{"formula": "CaCu2Pd3", "sg": "No. 191", "xc": "r2SCAN", "mean Bader atomic volume of calcium [Å³]": 13.9, "mean Bader atomic volume of palladium [Å³]": 19.8, "mean Bader atomic volume of copper [Å³]": 13.8}
{"formula": "HfZn", "sg": "Cmcm", "xc": "r2SCAN", "mean Bader atomic volume of hafnium [Å³]": 17.3, "mean Bader atomic volume of zinc [Å³]": 18.9}
{"formula": "FeO6RbTe", "sg": "No. 149", "xc": "r2SCAN+U", "mean Bader atomic volume of rubidium [Å³]": 27.0, "mean Bader atomic volume of iron [Å³]": 6.4, "mean Bader atomic volume of tellurium [Å³]": 8.8, "mean Bader atomic volume of oxygen [Å³]": 15.2}
{"formula": "AlPdPtY", "sg": "No. 164", "xc": "r2SCAN", "mean Bader atomic volume of yttrium [Å³]": 14.6, "mean Bader atomic volume of palladium [Å³]": 24.1, "mean Bader atomic volume of platinum [Å³]": 27.1, "mean Bader atomic volume of aluminum [Å³]": 8.8}
{"formula": "NaCaSiO3(OH)", "sg": "P21", "xc": "r2SCAN", "mean Bader atomic volume of sodium [Å³]": 8.6, "mean Bader atomic volume of calcium [Å³]": 11.9, "mean Bader atomic volume of hydrogen [Å³]": 1.3, "mean Bader atomic volume of silicon [Å³]": 2.9, "mean Bader atomic volume of oxygen [Å³]": 17.0}
{"formula": "CaCu5-type NdPt5", "xc": "r2SCAN", "mean Bader atomic volume of neodymium [Å³]": 18.5, "mean Bader atomic volume of platinum [Å³]": 18.4}
{"formula": "B2Nb3O12Rb3", "sg": "No. 157", "xc": "r2SCAN", "mean Bader atomic volume of rubidium [Å³]": 22.2, "mean Bader atomic volume of niobium [Å³]": 9.1, "mean Bader atomic volume of boron [Å³]": 1.8, "mean Bader atomic volume of oxygen [Å³]": 14.6}
{"formula": "As2RhY2", "sg": "No. 194", "xc": "r2SCAN", "mean Bader atomic volume of yttrium [Å³]": 15.6, "mean Bader atomic volume of rhodium [Å³]": 21.2, "mean Bader atomic volume of arsenic [Å³]": 28.6}
{"formula": "In2MnSbSe6", "sg": "No. 15", "xc": "r2SCAN+rVV10", "mean Bader atomic volume of manganese [Å³]": 11.7, "mean Bader atomic volume of indium [Å³]": 21.2, "mean Bader atomic volume of antimony [Å³]": 22.1, "mean Bader atomic volume of selenium [Å³]": 31.7}
{"formula": "KLiI2", "sg": "Cmcm", "xc": "r2SCAN+rVV10", "mean Bader atomic volume of potassium [Å³]": 23.3, "mean Bader atomic volume of lithium [Å³]": 4.1, "mean Bader atomic volume of iodine [Å³]": 59.2}
{"formula": "GaMg14Zn", "sg": "No. 187", "xc": "r2SCAN", "mean Bader atomic volume of magnesium [Å³]": 12.2, "mean Bader atomic volume of zinc [Å³]": 46.5, "mean Bader atomic volume of gallium [Å³]": 45.9}
{"formula": "Ga2Ni9Te", "sg": "No. 123", "xc": "r2SCAN", "mean Bader atomic volume of nickel [Å³]": 11.1, "mean Bader atomic volume of gallium [Å³]": 11.1, "mean Bader atomic volume of tellurium [Å³]": 17.1}